{"formula": "TaN", "sg": "P-6m2", "case": "V_N–S complex, S next to 6 Ta and 8 N", "xc": "r²SCAN", "net Bader charge of sulfur [e]": -1.28, "QTAIM atomic basin volume of S [Å³]": 13.7}
{"formula": "alpha-quartz SiO2", "sg": "P3221", "case": "H_i-P_Si pair, net spin 1 μB at charge -1 and 0 μB at charge -2, in a metastable form at charge -1", "xc": "DD-r2SCAN", "remark": "one charge is never the lowest (negative U); the pair isn't bound at some charges", "(1-/2-) defect level above the top of the valence band [eV]": 6.76, "(1-/2-) defect level below the bottom of the conduction band [eV]": 3.82}
{"formula": "AlN(0001), with OH on three in four of the top Al atoms and H2O on the rest", "case": "N atom (bonded to 2 C and Hf) of intact adsorbed Hf(NMe2)4, coverage 1.00 per nm²", "xc": "HSE06 ΔSCF on r2SCAN+rVV10 geometries", "remark": "not checked against measurements; the slab has an unscreened polarization field; the surface is metastable, as it has a lower form; at best metastable, as a reacted form is lower", "N 1s XPS peak shift in binding energy, with N bonded to 2 C and one Hf in vapor-phase Hf(NMe2)4 set to zero [eV]": -0.91}
{"formula": "β-Ga2O3 (C2/m) with 4.17% Re occupancy of the Ga sublattice (N_Re = 1.6×10²¹ cm⁻³)", "case": "periodic array of neutral dopants, site beside 6 O, at the undoped r2SCAN lattice, site symmetry m, no spin-orbit coupling", "xc": "r²SCAN", "remark": "not checked against measurements; dopant states pin the Fermi level, so the carrier count is an estimate", "magnetic moment per dopant atom [μ_B]": 2.2, "Re magnetic moment [μ_B]": 1.80, "magnetic moment on the nearest neighbors of Re [μ_B]": 0.16}
{"formula": "m-ZrO2", "case": "Ti_Zr-La_Zr pair, charge 0, spin 1/2, about C1 symmetry, nucleus: O with 3 Zr at 2.06 to 2.14 Å, 2.68 Å from the atom with the most spin", "xc": "r2SCAN on HSE06 geometries", "remark": "a lower, rearranged state exists; in a test radical the isotropic part was over 25% off the all-electron value", "a_iso(¹⁷O) [MHz]": -7.23, "¹⁷O dipolar hyperfine coupling T (A∥ = a_iso + 2T) [MHz]": -5.57}
{"formula": "amorphous Ga-Zn oxide (Ga:Zn = 1:2)", "case": "Zn atom (bonded to 5 O at 1.98 to 2.25 Å), defect-free, quenched sample 6", "xc": "r²SCAN", "remark": "such values missed their lab check; a learned potential made the glass", "⁶⁷Zn quadrupole coupling constant (C_Q) [MHz]": 11.1, "electric-field-gradient (EFG) asymmetry η": 0.36}
{"formula": "H/Si(111) (1 ML, on-top sites)", "case": "ordered monolayer of the alkene C13H24 (Si-H* + R-CH=CH2 → Si-CH2CH2R*, R = undec-10-enyl)", "xc": "r2SCAN+rVV10 on rev-vdW-DF2 geometries", "remark": "not checked against measurements; a small difference, which magnifies errors", "incremental reaction energy per added molecule (3.13 → 3.91 nm⁻², negative if exothermic) [eV]": -2.8, "incremental reaction energy per added molecule (3.91 → 5.21 nm⁻², negative if exothermic) [eV]": 0.1}
{"formula": "pristine tungsten (100) surface", "case": "one impact of a neutral 15 eV He atom, incident along the normal, on a line that passes 1.16 Å from W at the top and 1.63 Å from W at the top, slab at 0 K", "xc": "RPBE on r2SCAN geometries", "remark": "not checked against measurements; one trajectory, not a mean; too near zero to tell its sign", "permanent energy change of the relaxed substrate and any sputtered or scattered species at rest, referenced to the unbombarded substrate and free projectile [eV]": -0.09}
{"formula": "3C-GaP", "case": "Hf_Ga defect, charge +1", "xc": "r2SCAN + T-matrix", "remark": "not checked against measurements; the defect's scattering is probably a little low; a charged defect's resonance can depend on the cell's size", "lowest frequency of resonant phonon scattering, identified from phase shifts, sharp or broad [THz]": 2.1}
{"formula": "monoclinic HfO2", "sg": "P21/c", "case": "V_O-Si_Hf pair, on the O site with 3 Hf neighbours at a mean 2.08 Å, net spin 1 μB at charge +1 and 0 μB at charge 0, in a metastable form at charge +1", "xc": "HSE06", "remark": "one charge is never the lowest (negative U); the host also self-traps holes; such energies were too low in their lab check", "classical (Franck-Condon) emission energy for radiative hole capture at charge 0 [eV]": 1.89, "vertical photoionisation energy for hole release from charge state +1 [eV]": 4.89}
{"formula": "dissociation of gaseous Cr(CO)4(PH3)⁻ into Cr(CO)4⁻ and PH3", "xc": "ωB97M-V//ωB97X-D3(BJ)", "remark": "not checked against measurements", "dissociation energy at 0 K [eV]": 1.25}
{"formula": "1L-NbOI2 (NbOI2-type)", "case": "at +2% strain along the halogen-bridged axis with the other axis held, relaxed from a polar start", "xc": "HSE06 on r2SCAN+rVV10 geometries", "remark": "not checked against measurements", "2D polarisation P∥ parallel to the layer [pC/m]": 107, "Z_eff per metal atom over its polar displacement [e]": 9.4}
{"formula": "F_N substitutional defect at the 180° DW on (21-30) in wz-GaN", "case": "an IDB* with a kink every 2½ cells, whose step moves those kinks, charge +2, one defect per 87 Å² of wall", "xc": "r2SCAN+rVV10", "remark": "not checked against measurements", "domain-wall propagation barrier in the absence of the defect, at equal wall area [eV]": 1.138}
{"formula": "Gd-doped polar orthorhombic HfO2 (Pca2₁) with Gd on 6.25% of cation sites and charge-compensating vacancies on 1.56% of O sites", "case": "clamped to the polar phase's (111) plane at 0% biaxial strain, in its own lowest orientation, one quasi-random Hf30Gd2O63 cell", "xc": "LDA", "remark": "not checked against measurements; 4f levels left out", "theoretical band gap (counting any defect levels) [eV]": 3.4}
{"formula": "α-Al2O3", "case": "Y_Al-Ca_Al pair, charge 0, spin 1/2, about C1 symmetry, nucleus: Al with 6 O at 1.85 to 1.98 Å, 1.87 Å from the atom with the most spin", "xc": "HSE06", "remark": "the isotropic part lacks core polarization", "isotropic component of the aluminum-27 hyperfine interaction [MHz]": -16.0, "²⁷Al anisotropic hyperfine constant b (A∥ = a + 2b) [MHz]": 0.83}
{"formula": "rs-Al0.67Sc0.33N with 8.33 cation% Zn and 8.33 cation% Hf", "case": "stress-free, one quasi-random Al24Sc16Hf4Zn4N48 cell", "xc": "r2SCAN+rVV10", "remark": "this method missed its lab check", "total energy relative to the wurtzite structure [meV per formula unit]": 49.7}